HSE06 run on LiSrSb (space group P63/mmc) finished: onset of the high-absorption region (α ≥ 10/μm) = 2.569 eV, optical reflectance for 589 nm light = 31.96 %, index of refraction n for 589 nm light = 3.581, absorption index k at 589 nm = 0.259, index of refraction n for 193 nm light = 1.217, absorption index k at 193 nm = 1.991
optB88-vdW run on ordered Ba0.5Sr0.5MgSi0.75Ge0.25 (space group I4mm) (remark: doubtful: it includes the strain energy of another functional's geometry) finished: mixing energy relative to BaSrMg2Si2 and BaSrMg2Ge2 in the P4mm structure = -1.085 meV/atom
LDA run on C2HgN2 (space group I-42d), at 1.5 GPa finished: calculated direct gap E_g,dir = 4.229 eV
HISS run on Ca3SnSe4 (space group P4/mmm), at 2 GPa finished: calculated band gap = 0.66 eV
r²SCAN0 run on K2InScS4 (space group P-3m1) finished: calculated direct gap E_g,dir = 4.226 eV
r2SCAN run on Mg4TeSe3 (space group P-43m) finished: compression modulus = 47 GPa
HSE06 run on Mg2STe (space group R3m), +1.5% shear strain between [1-100] and [0001] finished: calculated direct gap E_g,dir = 2.324 eV
r2SCAN run on VCo2Zn (space group I4/mmm) finished: magnetic moment = 0.28 μB per atom
PET-OMat-S (machine-learned potential) run on TiPSe (space group Immm) finished: volume per atom = 16.8 Å3/atom
PBEsol run on Na2InYI6 (space group R3) (remark: without LO-TO splitting) finished: maximum zone-center phonon frequency (no LO-TO splitting) = 163 cm-1
optB88-vdW run on skutterudite iridium triantimonide, -2.4% biaxial strain in the (111) plane (remark: doubtful: the gap is so narrow that the bands may be crossed or inverted) finished: calculated direct gap E_g,dir = 0.075 eV
SevenNet-l3i5+D3(BJ) (machine-learned potential) run on gamma-gallium monoselenide, -2% uniaxial strain along [1-100] (remark: without LO-TO splitting) finished: maximum zone-center phonon frequency (no LO-TO splitting) = 288 cm-1; vs experiment: unstrained GaSe (γ, R3m): highest zone-centre phonon 307.4 cm⁻¹ (single crystal, 298 K, A1 mode, Raman scattering)
PBEsol+DMFT run on Co9Al2Ga (space group Immm) finished: largest lasting magnetic moment of any d shell in the paramagnetic regime = 1.534 μB, largest instantaneous d-shell moment m_inst = 1.840 μB, quasiparticle mass renormalisation = 4.126
PET-OMAD-S (machine-learned potential) run on AgRhSnS4 (space group Imma) finished: ΔH_f = -0.48 eV atom⁻¹
MACE-MPA-0+D3(BJ) (machine-learned potential) run on ordered Mg0.5Zn0.5PtO3 (space group R3) finished: ΔH_f = -1.26 eV atom⁻¹
r2SCAN run on CuGaSe2 (space group P3m1) (remark: metallic, and in good metals electrons carry most of the heat; the lattice part leaves out scattering by electrons, so may be too high) finished: lowest zone-center optical phonon frequency (negative if imaginary) = 47.11 cm-1, mean phonon thermal conductivity κ_ph at a temperature of 300 K = 4.702 W/(m K), κ_L perpendicular to c at 300 K = 5.346 W/(m K), c-axis lattice thermal conductivity at 300 K = 3.415 W/(m K), directionally averaged lattice thermal conductivity at 300 K without isotope scattering = 4.745 W/(m K)